Computed values

We ran r2SCAN+rVV10 on a free-standing (101) film of 6 cation layers cut from anatase (I41/amd) TiO2 (2×1 cell, bare, doped with 1 Sr for Ti and 1 O vacancy per 39 Å² cell, dopants in the middle layers) (remark: not checked against measurements) and found that its solution energy (taking up rock-salt SrO and giving off rutile TiO2) is 1.372 eV per Sr and its size of the change in the vacuum-level discontinuity caused by doping is 0.43 eV.

We ran PBEsol on r2SCAN+rVV10 geometries on a freestanding Hf0.5Zr0.5O2 membrane with (-111) faces and 6 cation layers, derived from the monoclinic P21/c polymorph (Hf and Zr in alternate planes, with 2 H2O taken up on each face, doped with 1 Sr for Hf and 1 O vacancy per 44 Å² cell, dopants in the middle layers) (remark: not checked against measurements) and found that its energy to dissolve NaCl-structure SrO in the host and precipitate monoclinic HfO2 is 1.490 eV per Sr.